| Formula | Symmetry | Case | Theory | Remark | Result |
|---|---|---|---|---|---|
| Lu3O4 | Pnma | - | r²SCAN | - | calculated density 11.17 g/cc; energy relative to competing phases 146 meV atom⁻¹; cohesive energy (E_coh) 7.01 eV per atom |
| Bi2RuO5 | Pnma | - | r²SCAN+rVV10 | - | mean atomic volume 15.3 A^3/atom |
| Sc3NbFe6Al2 | P3m1 | - | r²SCAN | - | modulus of elasticity in shear 76 GPa; elastic modulus (E) 187 GPa |
| SrSn2O5 | Pbam | - | r²SCAN | - | calculated minimum direct band gap 2.90 eV |
| TlInSe2 (thallium indium diselenide) | I4/mcm | - | HSE06+D3 | - | magnetic moment per atom 0.00 μ_B/atom |
| Sr(VO)2(PO4)2 | Fdd2 | bands: r2scan | constrained RPA (on r²SCAN's bands without spin) | - | constrained-RPA on-site interaction U for the frontier d manifold 3.4 eV; U/W (cRPA, frontier d bands) 9.72; ion-to-ion electron-transfer cost over the orbitals' spread due to hopping 12.24 |
| InGaSb4 | P-3m1 | - | r²SCAN+rVV10 | - | enthalpy of formation 0.03 eV per atom |
| BaFe2N4 | P6322 | - | the learned potential PET-OMATPES, at its own relaxed structure and not DFT's | - | MLIP-relaxed volume 14.80 A^3/atom; MLIP formation energy (MLIP-relaxed structures) -0.169 eV per atom; ΔE_MLIP vs. competing phases (all phases MLIP-relaxed) 185 meV atom⁻¹ |
| Hf2Nb2Fe4Ge3Si4 | I4/mmm | - | r²SCAN | - | modulus of elasticity in shear 104 GPa; elastic modulus (E) 259 GPa |
| V2MoO7 | P4mm | - | r²SCAN+U+rVV10 | - | calculated band gap 1.15 eV |
| BeInAlSiN4 | Pc | (230) surface | r²SCAN | may be polar | γ_surf 1.98 J m-2 |
| Ca5In2P6 | Pbam | - | r²SCAN | - | enthalpy of formation -1.09 eV per atom |